HSE06 on r2SCAN geometries gives an O atom (bonded to 2 Ga and 1 Zn; 2.94 Å from the defect) at interstitial H (charge -1; as a hydroxyl; nearest metals Ga at 2.5 Å, Zn at 2.5 Å, Zn at 2.5 Å, Zn at 2.6 Å and Ga at 2.7 Å) in amorphous Ga-Zn oxide (Ga:Zn = 2:1) (remark: such values missed their lab check; a learned potential made the glass; metals trap two of the electrons; includes a lasting rearrangement of the glass) a quadrupole coupling C_Q of ¹⁷O of 5.61 MHz.
LAK on r2SCAN geometries gives an O atom (bonded to 2 In, 1 Ga and 1 Zn; 3.33 Å from the defect) at interstitial H (charge -1; as H on metal; nearest metals In at 1.8 Å, Ga at 2.5 Å, Zn at 2.7 Å, In at 3.0 Å and Ga at 3.1 Å) in amorphous multicomponent oxide with In, Ga and Zn cations in a mole ratio of 3:2:1 (remark: such values missed their lab check; a learned potential made the glass; usually not the lowest form at this charge) a quadrupole coupling C_Q of ¹⁷O of 2.94 MHz.
HSE06 on r2SCAN geometries predicts that an O atom (bonded to 1 In, 1 Ga and 2 Zn; 2.95 Å from the defect) at an O vacancy holding one H (charge +1; as H on metal; the missing O was bonded to 1 In, 1 Ga and 2 Zn; nearest metals Ga at 1.8 Å, Zn at 2.0 Å, In at 2.5 Å, Zn at 2.6 Å and Ga at 3.2 Å) in amorphous multicomponent oxide with In, Ga and Zn cations in a mole ratio of 1:1:4 (remark: such values missed their lab check; a learned potential made the glass) has a quadrupole coupling C_Q of ¹⁷O of -2.63 MHz.
r2SCAN predicts that an O atom (bonded to 3 In and 1 Zn; 3.36 Å from the defect) at interstitial H (charge +1; as a hydroxyl; nearest metals In at 2.5 Å, In at 2.6 Å, In at 2.7 Å, In at 2.8 Å and Zn at 2.9 Å) in indium zinc oxide (amorphous, 5 In per 1 Zn) (remark: such values missed their lab check; a learned potential made the glass) has a quadrupole coupling C_Q of ¹⁷O of 3.86 MHz and a field-gradient asymmetry η of 0.43.
HSE06 on r2SCAN geometries predicts that an O atom (bonded to 2 In and 2 Ga; 3.32 Å from the defect) at interstitial H (charge +1; as a hydroxyl; nearest metals Zn at 2.5 Å, Ga at 2.6 Å, In at 2.6 Å, Ga at 2.8 Å and Ga at 2.8 Å) in amorphous multicomponent oxide with In, Ga and Zn cations in a mole ratio of 1:4:1 (remark: such values missed their lab check; a learned potential made the glass; includes a lasting rearrangement of the glass) has a quadrupole coupling C_Q of ¹⁷O of 1.33 MHz.
HSE06 on r2SCAN geometries gives an O atom (bonded to 2 In and 1 Zn; to 2 In and 2 Zn without the defect; 3.45 Å from the defect) at interstitial H (charge -1; as H on metal; nearest metals In at 2.0 Å, In at 2.1 Å, In at 2.8 Å, In at 3.0 Å and Zn at 3.0 Å) in amorphous In-Zn oxide (In:Zn = 2:1) (remark: such values missed their lab check; a learned potential made the glass; usually not the lowest form at this charge; includes a lasting rearrangement of the glass) a quadrupole coupling C_Q of ¹⁷O of 3.38 MHz.
r2SCAN gives an O atom (bonded to 2 Ga and 1 Zn at 1.83 to 2.04 Å) in gallium zinc oxide (amorphous, 1 Ga per 2 Zn) (defect-free, quenched sample 4) (remark: such values missed their lab check; a learned potential made the glass; the sign means little, as η is near 1) a quadrupole coupling C_Q of ¹⁷O of -4.47 MHz and a field-gradient asymmetry η of 0.98.
LAK on r2SCAN geometries predicts that an O atom (bonded to 4 In; 2.68 Å from the defect) at an O vacancy holding two H (charge +2; as one H on metal and a hydroxyl; the missing O was bonded to 3 In and 1 Zn; nearest metals In at 2.1 Å, In at 2.2 Å, Zn at 2.7 Å, In at 2.7 Å and Zn at 2.9 Å) in amorphous multicomponent oxide with In, Ga and Zn cations in a mole ratio of 3:1:1 (remark: such values missed their lab check; a learned potential made the glass) has a quadrupole coupling C_Q of ¹⁷O of 2.63 MHz.